Relaxed structures from a DFT study of the aqueous equilibrium [Hf(OH)6]²⁻ + C2H4O3 ⇌ [Hf(C2H2O3)(OH)4]²⁻ + 2 H2O; ligand, in any protonation state: glycolate

They can include metastable forms and fragments. Learned potentials proposed many of the starting structures.

A dissolved species (2 C, 6 H, 1 Hf and 7 O atoms, charge -2, singlet), relaxed in B3LYP-D4 in a continuum of water:
16
pbc="F F F"
Hf 0.321 -0.801 -0.011
O -0.906 0.371 -1.223
C -1.242 1.684 -0.903
C -0.57 2.132 0.4
O 0.166 1.241 0.963
O -0.752 3.281 0.845
H -0.937 2.399 -1.693
H -2.335 1.816 -0.77
O 0.168 -2.496 -1.191
O 1.571 -1.344 1.582
O 2.08 -0.203 -0.973
O -1.298 -1.463 1.136
H -1.193 -1.976 1.947
H 1.157 -1.584 2.422
H 0.817 -2.615 -1.899
H 2.952 -0.44 -0.633

A dissolved species (2 C, 8 H, 1 Hf and 8 O atoms, charge -2, singlet), relaxed in B3LYP-D4 in a continuum of water:
19
pbc="F F F"
Hf 0.853 -0.472 0.713
O 0.072 -0.417 -1.188
C -1.114 -0.523 -1.898
C -1.952 0.764 -2.017
O -2.933 0.723 -2.804
O -1.638 1.782 -1.324
H -1.797 -1.275 -1.448
H -0.929 -0.865 -2.936
O -0.079 1.661 0.72
O 2.62 0.529 0.229
O 1.121 -0.097 2.765
O -0.972 -1.296 1.316
O 1.823 -2.282 0.586
H -1.173 -1.393 2.256
H -0.603 1.892 1.501
H 1.933 0.374 3
H 2.769 -2.314 0.39
H 2.695 1.492 0.227
H -0.7 1.717 -0.087

A dissolved species (2 C, 6 H, 1 Hf and 7 O atoms, charge -2, singlet), relaxed in B3LYP-D4 in a continuum of water:
16
pbc="F F F"
Hf 0.368 -0.455 0.736
O -0.573 -0.803 -1.092
C -0.79 0.208 -2.026
C -0.241 1.552 -1.535
O 0.302 1.522 -0.371
O -0.336 2.572 -2.244
H -0.306 -0.01 -2.999
H -1.868 0.354 -2.242
O 0.222 -2.417 1.379
O -1.419 0.072 1.721
O 1.326 0.573 2.281
O 2.271 -0.849 -0.039
H -0.579 -2.675 1.854
H -2.247 -0.152 1.274
H 0.794 1.138 2.858
H 3.077 -0.631 0.446

A dissolved species (2 C, 6 H, 1 Hf and 7 O atoms, charge -2, singlet), relaxed in B3LYP-D4 in a continuum of water:
16
pbc="F F F"
Hf 0.207 -0.907 0.066
O -1.041 0.273 -1.127
C -1.268 1.62 -0.856
C -0.487 2.085 0.377
O 0.225 1.175 0.942
O -0.564 3.263 0.771
H -0.966 2.275 -1.7
H -2.339 1.836 -0.665
O 0.087 -2.578 -1.134
O 1.341 -1.475 1.741
O 1.995 -0.404 -0.92
O -1.431 -1.506 1.219
H -1.301 -1.982 2.05
H 2.291 -1.308 1.69
H 0.716 -2.694 -1.859
H 2.535 0.329 -0.595

A dissolved species (2 C, 6 H, 1 Hf and 7 O atoms, charge -2, singlet), relaxed in B3LYP-D4 in a continuum of water:
16
pbc="F F F"
Hf -0.603 -0.048 0.618
O -0.087 1.262 -0.921
C 0.99 1.032 -1.772
C 1.722 -0.266 -1.411
O 1.224 -0.908 -0.415
O 2.719 -0.634 -2.06
H 0.677 0.947 -2.833
H 1.737 1.851 -1.735
O -0.52 -1.704 1.901
O 0.646 0.882 2.014
O -2.241 1.059 1.235
O -1.846 -1.178 -0.629
H -0.909 -2.533 1.591
H 0.83 0.487 2.876
H -2.095 1.759 1.885
H -2.243 -2.011 -0.346

A dissolved species (2 C, 8 H, 1 Hf and 8 O atoms, charge -2, singlet), relaxed in B3LYP-D4 in a continuum of water:
19
pbc="F F F"
Hf -1.126 -0.495 0.241
O 0.711 -0.676 -0.624
C 2.092 -0.622 -0.527
C 2.722 0.778 -0.654
O 1.98 1.805 -0.546
O 3.965 0.823 -0.838
H 2.572 -1.253 -1.299
H 2.445 -1.014 0.451
O -2.754 0.176 1.376
O -1.839 -2.373 -0.228
O -2.005 0.406 -1.437
O -0.292 -1.156 2.043
O -0.259 1.626 0.732
H -3.4 0.752 0.946
H -2.383 -2.479 -1.02
H -1.454 0.636 -2.197
H -0.754 -1.038 2.883
H -0.824 2.377 0.498
H 0.603 1.727 0.201

A dissolved species (2 C, 6 H, 1 Hf and 7 O atoms, charge -2, singlet), relaxed in B3LYP-D4 in a continuum of water:
16
pbc="F F F"
Hf -0.26 -0.403 -0.805
O 1.336 0.609 0.074
C 1.391 0.878 1.44
C 0.173 0.305 2.173
O -0.677 -0.297 1.421
O 0.057 0.436 3.406
H 1.418 1.966 1.652
H 2.295 0.447 1.915
O -1.409 1.343 -1.068
O 0.494 -0.28 -2.729
O -2.076 -1.419 -0.974
O 0.649 -2.273 -0.567
H -0.942 2.188 -1.008
H 0.273 0.502 -3.253
H -2.895 -0.906 -0.939
H 0.173 -3.096 -0.738

A dissolved species with 12 outer waters (2 C, 30 H, 1 Hf and 19 O atoms, charge -2, singlet), relaxed in B3LYP-D4 in a continuum of water:
52
pbc="F F F"
Hf 0.329 0.023 0.352
O -0.91 0.848 -1.166
C -1.224 2.214 -1.175
C -0.499 2.95 -0.052
O 0.213 2.214 0.72
O -0.622 4.184 0.073
H -0.942 2.692 -2.131
H -2.309 2.385 -1.039
O 0.193 -1.913 -0.396
O 1.497 -0.158 2.027
O 2.1 0.341 -0.758
O -1.355 -0.329 1.58
H -2.217 -0.353 1.14
H 1.224 -0.303 2.954
H 0.719 -2.103 -1.192
H 2.927 0.341 -0.242
O -1.393 1.187 3.863
H -1.432 0.692 3.006
H -0.724 0.685 4.365
O -2.355 -2.91 -0.665
H -2.771 -2.122 -1.083
H -1.42 -2.612 -0.547
O 0.758 5.334 2.149
H 0.26 4.917 1.401
H 0.551 6.278 2.086
O -3.187 -0.512 -1.851
H -3.027 -0.692 -2.804
H -2.37 -0.029 -1.568
O 1.991 -1.479 -2.709
H 2.172 -0.798 -1.999
H 2.839 -1.646 -3.145
O 0.626 -3.841 1.445
H 0.226 -4.651 1.096
H 0.49 -3.158 0.732
O -2.369 -1.022 -4.501
H -1.496 -0.603 -4.28
H -2.757 -0.452 -5.181
O 1.975 2.16 -2.781
H 1.293 1.707 -3.308
H 2.073 1.555 -2.001
O -0.071 0.154 -3.644
H -0.387 0.388 -2.731
H 0.657 -0.486 -3.477
O 4.077 0.211 1.453
H 3.143 0.039 1.764
H 4.507 -0.657 1.463
O 0.555 -0.778 4.659
H 0.014 -1.506 4.253
H 1.115 -1.198 5.328
O -1.021 -2.453 3.226
H -1.217 -1.693 2.614
H -0.45 -3.039 2.678

A dissolved species with 12 outer waters (2 C, 30 H, 1 Hf and 19 O atoms, charge -2, singlet), relaxed in B3LYP-D4 in a continuum of water:
52
pbc="F F F"
Hf 0.226 -0.493 -0.834
O -0.857 0.62 -2.248
C -1.37 1.886 -1.969
C -1.05 2.308 -0.538
O -0.397 1.436 0.149
O -1.411 3.417 -0.106
H -0.96 2.662 -2.644
H -2.472 1.92 -2.082
O 0.457 -2.058 -2.15
O 1.388 -0.992 0.827
O 1.997 0.476 -1.501
O -1.415 -1.425 0.078
H -1.598 -1.209 1.016
H 1.043 -1.646 1.461
H 0.975 -1.838 -2.945
H 2.806 0.312 -0.996
O 0.315 -2.948 2.724
H 0.716 -3.553 3.363
H -0.1 -3.514 2.021
O -2.692 -0.863 -3.599
H -3.052 -1.407 -2.865
H -1.992 -0.321 -3.152
O -3.546 -2.256 -1.295
H -3.443 -3.217 -1.356
H -2.763 -1.95 -0.752
O -0.931 -4.077 0.601
H -1.148 -3.144 0.342
H -0.226 -4.337 -0.037
O 1.049 -4.513 -1.307
H 0.883 -3.587 -1.649
H 1.927 -4.476 -0.898
O 2.275 -0.564 -3.998
H 3.157 -0.958 -4.063
H 2.25 -0.142 -3.097
O 1.947 3.111 -2.049
H 2.625 3.24 -2.728
H 1.968 2.134 -1.855
O -0.146 1.452 2.865
H 0.81 1.232 2.951
H -0.269 1.489 1.884
O -0.916 4.122 2.509
H -0.592 3.264 2.86
H -1.09 3.911 1.559
O 2.506 0.701 2.53
H 2.144 0.043 1.862
H 2.964 0.164 3.193
O -1.614 -0.94 2.934
H -0.942 -1.651 3.012
H -1.096 -0.104 2.988
O 0.929 6.112 2.859
H 0.258 5.395 2.727
H 0.472 6.778 3.394
